We ran r²SCAN on tetragonal RuFeNb6 (I4/mmm) and found that its plasma energy is 4.70 eV, its rms electron group velocity at EF is 4.79 ×10⁵ m/s, its ρλ is 12.0 ×10⁻¹⁶ Ω m², its ωp,min is 3.85 eV, its highest plasma frequency ωp in any direction is 5.08 eV and its figure of merit ρλ along the optimal transport axis is 10.5 ×10⁻¹⁶ Ω m². When cubic ZnAuZrMg (F-43m) is calculated with r²SCAN, the plasma energy is 4.91 eV, the rms electron group velocity at EF is 6.66 ×10⁵ m/s and the ρλ is 13.8 ×10⁻¹⁶ Ω m². When tetragonal USb2 (P4/nmm) is calculated with r2SCAN+rVV10, the plasma energy is 2.13 eV, the rms electron group velocity at EF is 3.00 ×10⁵ m/s, the ρλ is 38.6 ×10⁻¹⁶ Ω m², the ωp,min is 1.14 eV, the highest plasma frequency ωp in any direction is 2.48 eV and the figure of merit ρλ along the optimal transport axis is 29.6 ×10⁻¹⁶ Ω m². When orthorhombic Au3Mg (Cmcm) is calculated with r²SCAN, the plasma energy is 5.33 eV, the rms electron group velocity at EF is 8.53 ×10⁵ m/s, the ρλ is 15.9 ×10⁻¹⁶ Ω m², the ωp,min is 4.83 eV, the highest plasma frequency ωp in any direction is 6.01 eV and the figure of merit ρλ along the optimal transport axis is 13.0 ×10⁻¹⁶ Ω m². We ran r²SCAN on tetragonal Rh3MnCa2As4 (P-4m2) and found that its plasma energy is 2.85 eV, its rms electron group velocity at EF is 3.03 ×10⁵ m/s, its ρλ is 21.4 ×10⁻¹⁶ Ω m², its ωp,min is 1.71 eV, its highest plasma frequency ωp in any direction is 3.27 eV and its figure of merit ρλ along the optimal transport axis is 17.0 ×10⁻¹⁶ Ω m². We ran r²SCAN on trigonal Al3Y6S14 (P3) and found that its plasma energy is 0.69 eV, its rms electron group velocity at EF is 1.18 ×10⁵ m/s, its ρλ is 141 ×10⁻¹⁶ Ω m², its ωp,min is 0.26 eV, its highest plasma frequency ωp in any direction is 0.83 eV and its figure of merit ρλ along the optimal transport axis is 102 ×10⁻¹⁶ Ω m². When cubic AuTlFr2Cl6 (Fm-3m) is calculated with r2SCAN+rVV10, the plasma energy is 1.86 eV, the rms electron group velocity at EF is 3.57 ×10⁵ m/s and the ρλ is 57.8 ×10⁻¹⁶ Ω m². When monoclinic Zn4Au2Ti3 (C2/m) is calculated with r²SCAN, the plasma energy is 2.87 eV, the rms electron group velocity at EF is 3.01 ×10⁵ m/s, the ρλ is 19.5 ×10⁻¹⁶ Ω m², the ωp,min is 1.91 eV, the highest plasma frequency ωp in any direction is 4.02 eV and the figure of merit ρλ along the optimal transport axis is 10.7 ×10⁻¹⁶ Ω m². We ran r²SCAN on tetragonal Co2MnTi (P4/mmm) and found that its plasma energy is 3.43 eV, its rms electron group velocity at EF is 5.08 ×10⁵ m/s, its ρλ is 21.9 ×10⁻¹⁶ Ω m², its ωp,min is 2.93 eV, its highest plasma frequency ωp in any direction is 3.65 eV and its figure of merit ρλ along the optimal transport axis is 19.7 ×10⁻¹⁶ Ω m². When tetragonal In5PtRh4 (P4/mmm) is calculated with r²SCAN, the plasma energy is 4.76 eV, the rms electron group velocity at EF is 6.40 ×10⁵ m/s, the ρλ is 15.6 ×10⁻¹⁶ Ω m², the ωp,min is 4.47 eV, the highest plasma frequency ωp in any direction is 5.28 eV and the figure of merit ρλ along the optimal transport axis is 13.3 ×10⁻¹⁶ Ω m². When tetragonal Ru3FeTa4 (I4/mmm) is calculated with r²SCAN, the plasma energy is 4.18 eV, the rms electron group velocity at EF is 3.93 ×10⁵ m/s, the ρλ is 12.6 ×10⁻¹⁶ Ω m², the ωp,min is 3.56 eV, the highest plasma frequency ωp in any direction is 4.46 eV and the figure of merit ρλ along the optimal transport axis is 11.0 ×10⁻¹⁶ Ω m². We ran r²SCAN on ScZrCSe (P63mc) and found that its plasma energy is 3.57 eV, its rms electron group velocity at EF is 4.22 ×10⁵ m/s, its ρλ is 16.8 ×10⁻¹⁶ Ω m², its ωp,min is 1.22 eV, its highest plasma frequency ωp in any direction is 4.29 eV and its figure of merit ρλ along the optimal transport axis is 11.7 ×10⁻¹⁶ Ω m². We ran r²SCAN on tetragonal Mo4V3Nb (P4/mmm) and found that its plasma energy is 7.58 eV, its rms electron group velocity at EF is 7.41 ×10⁵ m/s, its ρλ is 6.69 ×10⁻¹⁶ Ω m², its ωp,min is 7.57 eV, its highest plasma frequency ωp in any direction is 7.59 eV and its figure of merit ρλ along the optimal transport axis is 6.65 ×10⁻¹⁶ Ω m². We ran r²SCAN on tetragonal SnGaCo (I4/mmm) and found that its plasma energy is 4.04 eV, its rms electron group velocity at EF is 5.49 ×10⁵ m/s, its ρλ is 17.5 ×10⁻¹⁶ Ω m², its ωp,min is 2.87 eV, its highest plasma frequency ωp in any direction is 4.51 eV and its figure of merit ρλ along the optimal transport axis is 14.2 ×10⁻¹⁶ Ω m². When NbNi2Ir (Cmcm) is calculated with r²SCAN, the plasma energy is 2.24 eV, the rms electron group velocity at EF is 2.50 ×10⁵ m/s, the ρλ is 31.9 ×10⁻¹⁶ Ω m², the ωp,min is 2.08 eV, the highest plasma frequency ωp in any direction is 2.38 eV and the figure of merit ρλ along the optimal transport axis is 21.6 ×10⁻¹⁶ Ω m². When tetragonal GaPtRhMn (I-4m2) is calculated with r²SCAN, the plasma energy is 3.38 eV, the rms electron group velocity at EF is 6.24 ×10⁵ m/s, the ρλ is 28.7 ×10⁻¹⁶ Ω m², the ωp,min is 2.86 eV, the highest plasma frequency ωp in any direction is 4.22 eV and the figure of merit ρλ along the optimal transport axis is 20.5 ×10⁻¹⁶ Ω m².